| compound | space group | system | theory | remark | result | expt. |
|---|---|---|---|---|---|---|
| trigonal Al3NiPt | No. 156 | (11-20) slab, 4.2 Å film | PBE | - | work function Φ 4.63 eV | - |
| hexagonal Ga3PAs2 | No. 186 | (10-10) slab, 10.2 Å film | RPBE | - | electron affinity χ 3.57 eV | - |
| tetragonal Ru2HfSc | No. 123 | - | PET-OMAD-S (machine-learned potential) | - | Hill-averaged shear modulus G_H 73.63 GPa; VRH-averaged elastic modulus E 192.1 GPa; elastic tensor component C11 319.9 GPa; elastic tensor component C12 91.65 GPa; elastic tensor component C13 86.40 GPa; elastic tensor component C33 307.5 GPa | - |
| orthorhombic ordered Ga0.5Al0.5N | No. 31 | (1 0 0) slab, 7.9 Å film | HSE06@PBE | - | electron affinity χ 3.27 eV | - |
| NbRu2Al | Fm-3m | neutral Al-on-Ru antisite, 32-atom cell | r2SCAN | doubtful | DOS near E_F (about ±0.4 eV) 0.161 states/eV per atom | - |
| B2 RuSi | - | gallium-on-silicon substitution (Ga_Si), 1 in 16 | LDA | - | DOS near E_F (about ±0.4 eV) 0.163 states/eV per atom | - |
| tetragonal GaAgTe2 | No. 122 | - | LDA | - | mass per unit volume 6.206 g cm⁻³; avg. NN distance r_NN 2.638 angstrom; a-axis length 6.200 angstrom; unit-cell edge length c 12.05 angstrom; Ga–neighbour distance averaged over the 4 closest atoms 2.616 angstrom | density 6.05 g/cm³ (chalcopyrite, X-ray), a = 6.301, c = 11.96 Å (chalcopyrite, 298 K) |
| SnGeSeTe | R3m | - | r2SCAN | - | calculated lowest direct band-gap energy E_dir 0.568 eV | - |